Simulation summary

PBEsol run on sulfur substituting for copper at the coincidence interface between Al-terminated θ-CuAl2(001) and N-terminated WC-type TaN(0001), A = 1.08 nm² per solute, coincidence lattice of 3:15 surface meshes, azimuthal rotation 15°, TaN strained by 0.1% and -3.7% (remark: not checked against measurements; an idealized interface, with no sites tried inside the TaN; the solute relaxes over 1 Å off that site) finished: segregation energy from its most stable form, off the lattice sites beside an empty Cu site, in bulk CuAl2 (negative if bound) (most stable site) = -1.89 eV